Formula; System; Theory; Remark; Absolute vacuum-level difference between the two surfaces [eV]
free-standing (001) slab of monoclinic (P21/c) ZrO₂ with 2 cation layers; 2 H₂O adsorbed on each surface per 27 Å² cell; PBEsol on r²SCAN+rVV10 geometries; "not checked against measurements; sensitive to the arrangement of H"; 0.00
free-standing (010) slab of monoclinic (P21/c) HfO₂ with 6 cation layers; 3 H₂O adsorbed on each surface per 26 Å² cell; PBEsol on r²SCAN+rVV10 geometries; "not checked against measurements; some molecules are loosely bound and turn easily; sensitive to the arrangement of H"; 0.02
freestanding (11-20)-oriented α-Ga₂O₃ (corundum structure, R-3c) film 6 cation layers thick; Miller indices referred to a 5.0 × 5.0 × 13.4 Å cell, 2 HF adsorbed per 39 Å² surface cell on each side; LDA on r²SCAN+rVV10 geometries; "not checked against measurements; sensitive to the arrangement of H"; 0.00
free-standing (010) slab of monoclinic (P21/c) Hf₀.₅Zr₀.₅O₂ with 6 cation layers; Hf/Zr alternating plane by plane, after adsorption of 1 NH₃ per side per 27 Å² cell; r²SCAN on r²SCAN+rVV10 geometries; "not checked against measurements; sensitive to the arrangement of H"; 0.04